First-principles data

Task: estimate the vdW-DF-cx result for V2Se5 (P2_1/m, no. 11).
Answer: net spin moment 0.18 μ_B/atom

Q: What does DFT-LDA give for La3CSb (Pm-3m)?
A: The B0 is 73 GPa.

Task: estimate the HSE06 hybrid DFT result for Ga2AlIn2Sb5 (R3m, no. 160).
Answer: calculated bandgap 0.47 eV

Q: What does r2SCAN meta-GGA give for SrMgAg5 (I-4m2, no. 119)?
A: The N(E) within ~0.2 eV of EF is 0.368 states/eV per atom.

Task: estimate the PET-OMat-S (machine-learned potential) result for IrAgCuAl (F-43m, no. 216) (on the lattice of IrPdCuAl) (remark: without LO-TO splitting).
Answer: highest optical phonon frequency at Γ 294 cm^-1

Task: estimate the r2SCANh result for Li3BrICl (Cc) (-0.75% biaxial strain in the (100) plane).
Answer: calculated bandgap 5.65 eV

Task: estimate the DFT (PBEsol) result for Ti3WCu2 (P4/mmm).
Answer: V/N 14.6 Å^3/atom

Task: estimate the N12 result for VRuCoSi3 (R3m, no. 160) (-2% biaxial strain in the (0001) plane).
Answer: V/N 13.5 Å^3/atom

Q: What does PET-OMat-S (machine-learned potential) give for BaAuP (I4_1md, no. 109)?
A: The formation enthalpy is -0.87 eV/atom.

Task: estimate the r2SCAN+D3(BJ) result for HfSnPt2Se8 (P2/m, no. 10) (+2.4% uniaxial strain along [100]).
Answer: V/N 23.9 Å^3/atom

Q: What does M06-SX give for BiSb3P4Se4 (P1, no. 1) (on the lattice of BiSb3P4S4)?
A: The calculated bandgap is 1.24 eV.

Task: estimate the HSEsol result for Co3In2B2 (Cmmm, no. 65).
Answer: net spin moment 0.49 μ_B/atom

Q: What does HSE06 hybrid DFT give for RbCrF6 (R-3) (remark: doubtful)?
A: The min. optical phonon freq. at Γ (imag. as negative) is -181.4 cm^-1.

Task: estimate the PET-MAD-S 1.6+D3(BJ) (machine-learned potential) result for Hf2S3Se (Pm, no. 6) (-1.5% biaxial strain in the (100) plane) (remark: without LO-TO splitting).
Answer: highest optical phonon frequency at Γ 327 cm^-1

Task: estimate the PET-MAD-S 1.6 (machine-learned potential) result for MoIrGe (F-43m, no. 216).
Answer: aggregate compressional wave velocity VP 4.418 km/s, polycrystalline transverse sound velocity 1.950 km/s and Debye temperature from elastic constants 253.7 K

Task: estimate the vdW-DF-C09 result for AlLaPtAu (R3m, no. 160).
Answer: N(E) within ~0.2 eV of EF 0.596 states/eV per atom and ⟨vF⟩ 5.564 10⁵ m/s

Task: estimate the TPSS result for CsCuCdTe2 (Cmme, no. 67) (remark: doubtful: it includes the strain energy of another functional's geometry).
Answer: formation enthalpy -0.49 eV/atom

Q: What does r2SCAN meta-GGA give for La2YO3 (P-3m1, no. 164) (+1.2% biaxial strain in the (0001) plane)?
A: The V/N is 16.1 Å^3/atom.

Q: What does DFT (PBEsol) give for Ag2ZnPbS2Te2 (Fmm2)?
A: The N(E) within ~0.2 eV of EF is 0.294 states/eV per atom.

Q: What does optB88-vdW give for Bi2S2BrI (Pmm2, no. 25) (remark: doubtful: it relaxed to a cell whose proportions differ from the given one's by over 8%)?
A: The V/N is 33.3 Å^3/atom.

Task: estimate the SevenNet-l3i5 (machine-learned potential) result for CsRb2K2H5 (C2/m, no. 12).
Answer: G_Hill 10.95 GPa, VRH-averaged elastic modulus E 27.33 GPa, Poisson's ratio (Voigt–Reuss–Hill average) 0.248, aggregate compressional wave velocity VP 3.714 km/s, polycrystalline transverse sound velocity 2.149 km/s and Debye temperature from elastic constants 236.4 K

Q: What does HSE06 hybrid DFT give for Ti5TaAu2 (P-4m2, no. 115)?
A: The V/N is 16.6 Å^3/atom.

Task: estimate the PET-OMAD-S (machine-learned potential) result for Ta3Ru (P4/mmm, no. 123).
Answer: elastic constant C44 83.48 GPa, Poisson's ratio (Voigt–Reuss–Hill average) 0.341, aggregate compressional wave velocity VP 4.436 km/s, polycrystalline transverse sound velocity 2.182 km/s and Debye temperature from elastic constants 286.4 K

Task: estimate the r2SCAN meta-GGA result for AgSn2 (Fm-3m).
Answer: V/N 25.5 Å^3/atom

Q: What does DFT-LDA give for LaYAgZn (P4mm)?
A: The N(E) within ~0.2 eV of EF is 0.999 states/eV per atom and the ⟨vF⟩ is 2.662 10⁵ m/s.

Task: estimate the rSCAN result for Ta2Nb2V2AsP5 (Cm, no. 8).
Answer: N(E) within ~0.4 eV of EF 0.304 states/eV per atom

Task: estimate the DFT-LDA result for NaIn2I3 (Immm) (-4.5% biaxial strain in the (010) plane, other dimensions held) (remark: without LO-TO splitting).
Answer: highest optical phonon frequency at Γ 192 cm^-1

Task: estimate the r2SCAN meta-GGA result for AgSe (C2/m).
Answer: N(E) within ~0.4 eV of EF 0.368 states/eV per atom

Task: estimate the DFT (PBEsol) result for MgY2HfO6 (R-3, no. 148).
Answer: elastic constant C13 37.29 GPa, elastic constant C33 122.8 GPa, elastic constant C44 47.39 GPa, Poisson's ratio (Voigt–Reuss–Hill average) 0.243, aggregate compressional wave velocity VP 5.673 km/s and polycrystalline transverse sound velocity 3.306 km/s

Q: What does DFT-LDA give for Rh2Ni3 (I4/mmm)?
A: The net spin moment is 0.30 μ_B/atom.

Q: What does HSE06 hybrid DFT give for CsPN2 (Fd-3m)?
A: The calculated bandgap is 4.27 eV.

Task: estimate the r2SCAN meta-GGA result for CdPb3Sn2Se6 (Pm, no. 6) (at 3 GPa).
Answer: V/N 26.4 Å^3/atom